First-principles data

| crystal | space group | case | theory | result |
|---|---|---|---|---|
| CuAu-I-type PtMn | - | +2.25% biaxial strain in (110), no Poisson relaxation | PET-OMat-S (machine-learned potential) | highest zone-centre vibration of the computed cell 216.3 cm⁻¹ |
| pyrochlore In2Ge2O7 | - | - | r2SCAN+D3(BJ)-ATM | highest zone-centre vibration of the computed cell 823.7 cm⁻¹ |
| Si2GeO6 | #9 | - | r²SCAN | highest zone-centre vibration of the computed cell 1150 cm⁻¹; energy of mixing from SiO2 and GeO2 in the C2/c structure 9.177 meV/atom |
| ZnCdSe2 | #156 | 1/1 superlattice | GGA-PBEsol | highest zone-centre vibration of the computed cell 209.1 cm⁻¹ |
| AgAuZnGeSe4 | I-4 | - | GGA-PBEsol | highest zone-centre vibration of the computed cell 246.8 cm⁻¹ |
| Ba4SiGeTe8 | Pm | - | PET-OMat-S (machine-learned potential) | highest zone-centre vibration of the computed cell 345.4 cm⁻¹; energy of mixing from Ba2SiTe4 and Ba2GeTe4 in the P21/m structure 0.326 meV/atom |
| gamma′-Co3Al | - | - | PET-OMat-S (machine-learned potential) | highest zone-centre vibration of the computed cell 355.9 cm⁻¹ |
| TeSePtS6 | #8 | - | PET-OMat-S+D3(BJ) (machine-learned potential) | highest zone-centre vibration of the computed cell 325.3 cm⁻¹ |